Mg2ScPd2 (space group #12), -0.8% uniaxial strain along [001]
functional: HISS+SOC
remark: doubtful: it relaxed to a cell whose proportions differ from the given one's by over 8%
density of states within about 0.2 eV of the Fermi level: 0.330 states/eV per atom
energy relative to the unstrained cell: 0.332 meV/atom
uniaxial stress, positive in tension: -0.617 GPa

Y2SnSe (space group #166)
functional: hybrid DFT (HSE06)
density of states within about 0.2 eV of the Fermi level: 0.301 states/eV per atom
mean Fermi velocity: 5.398 10⁵ m/s

Pd2CuSn4 (space group #166), +0.8% biaxial strain in the (10-10) plane
functional: HSE12
density of states within about 0.2 eV of the Fermi level: 0.274 states/eV per atom
energy relative to the unstrained cell: 1.019 meV/atom
mean in-plane stress, positive in tension: 1.005 GPa

VCo (space group #221)
functional: MS-B86bl
density of states within about 0.2 eV of the Fermi level: 0.586 states/eV per atom
mean Fermi velocity: 3.038 10⁵ m/s
spin polarisation near the Fermi level: 62.52 %
largest spin moment on one atom: 1.413 μB